Computed values

We ran PBE+D3(BJ) on a sheet of CdF2 and found that its calculated lowest direct bandgap is 3.837 eV.
We ran r2SCAN+rVV10 on monoclinic Mo2WTaSe8 (Cm) (+2.25% [010] uniaxial strain) (remark: doubtful) and found that its DOS within ~0.4 eV of E_F is 0.246 states/eV per atom.